* Yb2Ti2O7 in Fd-3m: BLYP net moment 0.18 μB per atom
* CdCl2-type CoCl2: PBE+D3 (remark: D3 may have made this false; in its own antiferromagnetic order) net moment 0.00 μB per atom
* calcite-type FeBO3 in R-3c: RPBE (remark: in its own antiferromagnetic order) net moment 0.00 μB per atom
* GaZr2 in I4/mcm, #140: r²SCAN+D3 net moment 0.00 μB per atom
* Ta2Mn3O8 in I41/a, #88: r2SCAN (remark: in its own antiferromagnetic order) net moment 0.00 μB per atom
* AuBe5-type Ni5Zr in F-43m, #216: vdW-DF2 net moment 0.06 μB per atom
* spinel Rh2CuS4 in Fd-3m, #227: PBE+D3 net moment 0.00 μB per atom
* cubic Laves phase Co2Nb: PBE net moment 0.00 μB per atom
* Co3LuB2 in P6/mmm, #191: RPBE net moment 0.00 μB per atom
* CeNaP2Se6 in P21/c, #14: r²SCAN+rVV10 net moment 0.10 μB per atom
* TiOCl in Pmmn, #59: r²SCAN+D4 (remark: in its own antiferromagnetic order) net moment 0.00 μB per atom
* AlCr2C MAX phase in P63/mmc, #194: r2SCAN (remark: in its own antiferromagnetic order) net moment 0.00 μB per atom